crystal; system; functional; remark; result
gaseous Ge(O)Me2; name: dimethyloxogermanium; ωB97M-V without VV10//ωB97X-D3(BJ); -; dipole moment 5.17 D
gaseous PbF2; -; PBE0-D3(BJ); -; "dipole moment 4.92 D; HOMO level -9.09 eV; computed frontier orbital energy gap 6.26 eV; zero-point vibrational energy (ZPVE) 7.4 kJ mol⁻¹; S°_298 292 J/(mol K); harmonic frequency of the mode with the highest IR intensity 524 cm^-1"
gaseous TiEt(NMe2)3; -; PBE0-D3(BJ); -; "dipole moment 1.25 D; HOMO level -6.04 eV; computed frontier orbital energy gap 5.62 eV; zero-point vibrational energy (ZPVE) 810.4 kJ mol⁻¹; S°_298 588 J/(mol K); harmonic frequency of the mode with the highest IR intensity 2972 cm^-1"
gaseous ReCl6; -; PBE0-D3(BJ); spin-orbit coupling is treated only roughly; "dipole moment 0.00 D; HOMO level -8.20 eV; computed frontier orbital energy gap 2.10 eV; zero-point vibrational energy (ZPVE) 20.7 kJ mol⁻¹; S°_298 428 J/(mol K); harmonic frequency of the mode with the highest IR intensity 375 cm^-1"
gaseous BMe(OH)2; -; PBE0-D3(BJ); -; "dipole moment 1.47 D; HOMO level -9.23 eV; computed frontier orbital energy gap 8.88 eV; zero-point vibrational energy (ZPVE) 186.5 kJ mol⁻¹; S°_298 298 J/(mol K); harmonic frequency of the mode with the highest IR intensity 1395 cm^-1"
gaseous BMe(NH2)2; name: diamino(methyl)borane; ωB97M-V without VV10//ωB97X-D3(BJ); -; dipole moment 1.04 D
gaseous InMeF; name: fluoro(methyl)indium; ωB97M-V without VV10//ωB97X-D3(BJ); -; dipole moment 3.47 D
gaseous CrO2Br; name: bromodioxochromium; ωB97M-V without VV10//ωB97X-D3(BJ); -; dipole moment 1.13 D
gaseous BH2(OiPr); name: isopropoxyborane; ωB97M-V without VV10//ωB97X-D3(BJ); -; dipole moment 1.84 D
isolated neutral O–Ba atom pair; lowest state found, a positive value means Ba is the positive end of the dipole; scalar-relativistic r²SCAN; -; "net electric dipole at a pair distance of 1.1 Å 0.83 D; net electric dipole at a pair distance of 1.2 Å 1.06 D; net electric dipole at a pair distance of 1.3 Å 1.56 D; net electric dipole at a pair distance of 1.4 Å 2.26 D; net electric dipole at a pair distance of 1.5 Å 3.13 D; net electric dipole at a pair distance of 1.6 Å 4.13 D"
isolated neutral Mg–Mn atom pair; lowest state found, a positive value means Mn is the positive end of the dipole; scalar-relativistic r²SCAN; -; "net electric dipole at a pair distance of 1.6 Å 0.36 D; net electric dipole at a pair distance of 1.8 Å 0.41 D; net electric dipole at a pair distance of 2 Å 0.44 D; net electric dipole at a pair distance of 2.2 Å 0.44 D; net electric dipole at a pair distance of 2.4 Å 0.42 D; net electric dipole at a pair distance of 2.6 Å -0.88 D"
gaseous Ni(PF3)2; name: bis(trifluorophosphine)nickel; ωB97M-V without VV10//ωB97X-D3(BJ); -; dipole moment 1.98 D
gaseous Mo(SiMe3)F5; name: pentafluoro(trimethylsilyl)molybdenum; ωB97M-V without VV10//ωB97X-D3(BJ); -; dipole moment 4.51 D
gaseous MoO(NHSi(OSiH3)3)Cl3; -; ωB97X-D3(BJ); -; dipole moment 4.44 D
gaseous AlClF2; -; PBE0-D3(BJ); -; "electric dipole moment 0.51 D; HOMO energy -9.98 eV; computed HOMO-LUMO gap (E_LUMO − E_HOMO) 8.38 eV; zero-point vibrational energy (ZPVE) 17.7 kJ mol⁻¹; absolute entropy at 298 K and standard pressure 299 J/(mol K)"
gaseous SiF3(OAc); -; PBE0-D3(BJ); -; "dipole moment 3.13 D; HOMO level -8.88 eV; computed frontier orbital energy gap 8.19 eV; zero-point vibrational energy (ZPVE) 162.4 kJ mol⁻¹; S°_298 387 J/(mol K); harmonic frequency of the mode with the highest IR intensity 1260 cm^-1"
gaseous NbH2; name: niobium dihydride; ωB97M-V without VV10//ωB97X-D3(BJ); -; dipole moment 2.80 D
gaseous WF2Cl3; name: trichlorodifluorotungsten; ωB97M-V without VV10//ωB97X-D3(BJ); -; dipole moment 0.19 D
an isolated pair of neutral F and Cd atoms; lowest electronic state found, positive if the Cd end is positive; scalar-relativistic r²SCAN; -; "net electric dipole at a pair distance of 1.1 Å -3.84 D; net electric dipole at a pair distance of 1.2 Å -2.20 D; net electric dipole at a pair distance of 1.3 Å -1.04 D; net electric dipole at a pair distance of 1.4 Å -0.14 D; net electric dipole at a pair distance of 1.5 Å 0.60 D; net electric dipole at a pair distance of 1.6 Å 1.26 D"
gaseous C6H5OH; -; ωB97X-D3(BJ); -; dipole moment 1.35 D
isolated neutral As–Pt atom pair; lowest state found, a positive value means Pt is the positive end of the dipole; scalar-relativistic r²SCAN; -; "net electric dipole at a pair distance of 0.35 Å -2.23 D; net electric dipole at a pair distance of 0.4 Å -1.46 D; net electric dipole at a pair distance of 0.45 Å -3.14 D; net electric dipole at a pair distance of 0.5 Å -4.45 D; net electric dipole at a pair distance of 0.6 Å -3.34 D; net electric dipole at a pair distance of 0.7 Å -2.71 D"
isolated neutral F–Pb atom pair; lowest state found, a positive value means Pb is the positive end of the dipole; scalar-relativistic r²SCAN; -; "net electric dipole at a pair distance of 0.25 Å -0.69 D; net electric dipole at a pair distance of 0.3 Å -0.08 D; net electric dipole at a pair distance of 0.35 Å 0.24 D; net electric dipole at a pair distance of 0.4 Å -0.06 D; net electric dipole at a pair distance of 0.45 Å 0.65 D; net electric dipole at a pair distance of 0.5 Å 1.62 D"
gaseous SnCl4(thf); name: tetrachloro(tetrahydrofuran)tin; ωB97M-V without VV10//ωB97X-D3(BJ); -; dipole moment 6.52 D
gaseous Ru(C5H7O3)3 (C5H7O3 has SMILES COC(=O)C=C(C)[O-]); from the crystal with space group P-1, 2 formula units per primitive cell, hypothetical packing copied from the Al analogue; rev-vdW-DF2; -; "dipole moment 2.42 D; d_avg(Ru–O) 2.013 Å"